Calculated properties

An O atom (of a hydroxyl; neighbours Zn at 2.01 Å (which has 4 O), Zn at 2.06 Å (4 O), In at 2.17 Å (5 O); H at 0.999 Å; 1.0 Å from the defect) at an O vacancy holding two H (charge +2; as one H on metal and a hydroxyl; the missing O was bonded to 4 Zn; nearest metals Zn at 1.9 Å, Zn at 2.0 Å, Zn at 2.2 Å, Zn at 2.4 Å and Zn at 2.7 Å) in amorphous In-Zn oxide (In:Zn = 1:5) was studied in LAK on r2SCAN geometries (remark: such values missed their lab check; a learned potential made the glass), where its ¹⁷O QCC (C_Q) equals -5.08 MHz and its asymmetry parameter η of the electric field gradient tensor equals 0.41.
The band of the symmetric Ru-C stretch of CH3 bonded to three Ru (2 modes per cell) at the reacting site before the step AlMe2* → AlMe* + Me* (earlier: AlMe3 monomer dissociates at its bond to Me) on clean (0001) surface of ruthenium (slab model with a cell area of 1.0 nm²) was studied in rev-vdW-DF2 (remark: not checked against measurements; one Me had left the Al atom beforehand, which the equation doesn't show; other bonds also changed, which the equation doesn't show), where its infrared intensity per cell for polarization perpendicular to the surface equals 0.5 km/mol.